DFT results

Within HSE06//r²SCAN+rVV10, the removal of one surface atom as AlCl3(g) on initially bare AlN(10-10), after replacing 3.2 N per nm² by 3 Cl each (0.93 nm² cell) (remark: not checked against measurements; an upper bound) is found to have a lowest removal energy found among the sites, with any ligands supplied by the surface of 2.59 eV.

Within LAK on r²SCAN geometries, a Zn atom (bonded to 4 O; 3.09 Å from the defect) at interstitial H (charge +1; as a hydroxyl; nearest metals Ga at 2.5 Å, Zn at 2.6 Å, Zn at 2.7 Å, In at 2.7 Å and Zn at 3.1 Å) in amorphous InGaZnO4 (remark: such values missed their lab check; a learned potential made the glass) is found to have a ⁶⁷Zn quadrupole coupling constant (C_Q) of 17.5 MHz.

Within rev-vdW-DF2, SiI2 adsorbed on Co/Si-terminated CoSi(100) (remark: some starts fell apart, so it may be short-lived) is found to have a d_min(I–Co), adsorbate I to surface Co of 2.60 Å, a d_min(Si–Co), adsorbate Si to surface Co of 2.25 Å, a shortest Si-Si bond length at the adsorbate/surface interface of 2.59 Å, a d_min(I–Si), adsorbate I to surface Si of 3.00 Å and a longest I–Si bond in the adsorbed species of 2.91 Å.

SiF2I2 adsorbed on Si-terminated MnP-type RhSi(011) (axes b < a < c) was studied in rev-vdW-DF2 (remark: this method missed its lab check on binding energies), where its harmonic Gibbs free energy of adsorption at 10 Pa and 200 °C equals 0.61 eV, its harmonic Gibbs free energy of adsorption at 10 Pa and 300 °C equals 0.86 eV and its harmonic Gibbs free energy of adsorption at 10 Pa and 400 °C equals 1.12 eV.

Within r2SCAN, a Zn atom (neighbours O at 1.90, 1.97, 2.01 and 2.07 Å; nearest metal Ga at 2.74 Å; 2.32 Å from the defect) at interstitial H (charge 0; as H on metal; nearest metals Zn at 1.8 Å, Zn at 2.3 Å, Zn at 2.4 Å, Ga at 2.7 Å and Ga at 2.8 Å) in amorphous oxide of Ga and Zn in the atomic ratio 1:2 (remark: a learned potential made the glass; the structure isn't a minimum in HSE06; this form is never the stable one in HSE06) is found to have a s-projected atomic spin population (PAW sphere) of -0.003 electrons, a p contribution to the atom's net spin in its projector augmented-wave (PAW) sphere of -0.002 electrons and a d-orbital spin population in the atom's PAW sphere of 0.008 electrons.

Within rev-vdW-DF2, a 5-layer stack of MoS2 in AbA BcB CaC AcA CaC stacking (sites lettered from the bottom, anions in capitals) (remark: not checked against measurements) is found to have an in-plane lattice constant held at the single-layer value of 3.163 Å, an interlayer binding energy per van der Waals gap of 22.72 meV/Å^2, a Δφ (electrostatic potential in vacuum, above minus below) of -126.3 mV and an out-of-plane 2D polarisation (positive upwards) of -1.118 pC/m.

the aqueous cleavage of the Si-N bond of Si(SiH3)(NH2)2-NHSiH3 (a cluster model of silicon-rich nitride) by HF with H3O⁺ (3 further explicit waters, etchant at 1 mol/L, its parts already together, an alternative to the lowest path found, associative path) was studied in ωB97M-V/SMD//B3LYP-D4 (remark: this method missed its lab check; ωB97M-V's Si-N barriers are far below those from measured etch rates), where its free energy of activation ΔG_act (25 °C, max. rise from reactants or any prior minimum) equals 34.4 kJ mol⁻¹.

Within scalar-relativistic ωB97M-V, a free pair of neutral nickel and selenium atoms (lowest electronic state found, relative to the separate atoms) (remark: not checked against measurements) is found to have an interaction energy at a separation of 0.25 Å of 9761.2 eV, an interaction energy at a separation of 0.3 Å of 6429.3 eV, an interaction energy at a separation of 0.35 Å of 4285.9 eV, an interaction energy at a separation of 0.4 Å of 2912.4 eV, an interaction energy at a separation of 0.45 Å of 2058.8 eV and an interaction energy at a separation of 0.5 Å of 1505.1 eV.

Within harmonic transition-state theory on optB88-vdW//rev-vdW-DF2, dissociation of adsorbed TiCl2 into TiCl* and Cl* on Al-terminated Al3Ti(110) (remark: the same calculation in rev-vdW-DF2 missed its lab check on barriers) is found to have a log10 k_fwd (s⁻¹) at 200 °C of 4.1, a log10 k_fwd (s⁻¹) at 300 °C of 5.6, a log10 k_fwd (s⁻¹) at 400 °C of 6.7 and a base-10 logarithm of the per-site reverse rate constant in s⁻¹ at 300 °C and unit coverages of 10.9.

Interstitial C in beta-Si3N4 (P63/m) (charge +1, spin 1/2, about C1 symmetry, nucleus: Si with 3 N at 1.71 to 1.74 Å and 1 C at 1.82 Å, 1.82 Å from the atom with the most spin) was studied in HSE06 (remark: the isotropic part lacks core polarization), where its isotropic hyperfine interaction with the ²⁹Si nucleus equals 42.8 MHz and its anisotropic ²⁹Si hyperfine constant b (A∥ = a + 2b) equals 2.40 MHz.

The reaction Hf-O + NH3 → Hf-NH2 + H-O of one molecule with one Hf-O bond in glassy HfO2 (at one 2.2 Å bond picked as typical, with the attacked Hf bonded to 6 O, and the leaving O to 4 Hf at angles of 99°, 102° and 105° to the bond, with the molecule beside it, before it reacts) was studied in r²SCAN+rVV10 (remark: a learned potential made the glass; other bonds change too), where its internuclear distance r between the attacked hafnium and the leaving oxygen equals 2.20 Å, its separation between the Hf under attack and the incoming molecule's N equals 4.03 Å, its separation between the incoming molecule's N and the transferred H equals 1.03 Å and its leaving O–transferred H separation equals 5.13 Å.

C_Se in wurtzite cadmium selenide (P63mc) was studied in r²SCAN+rVV10 (remark: the spin is unsure), where its no. of unpaired electrons for defect charge +3 equals 1, its no. of unpaired electrons for defect charge 0 equals 2, its no. of unpaired electrons for defect charge -1 equals 1, its no. of unpaired electrons for defect charge -2 equals 0.0, its local magnetic moment on the C atom in charge state +3, within its PAW sphere equals 0.22 μB and its local magnetic moment on the C atom in charge state 0, within its PAW sphere equals 0.65 μB.